DFT results

## InGaZnO4 (R3m) with Sn on 25% of the In sites (3.1×10²¹ cm⁻³), crystal with Ga and Zn in separate layers, periodic array of neutral dopants, at the undoped r2SCAN lattice, no spin-orbit coupling
LAK on r2SCAN geometries results
remark: not checked against measurements
electron–dopant coupling strength (RMS matrix element × cell volume, Δk = 1.12 Å⁻¹, 2.69 eV from the CB edge): 29 eV Å³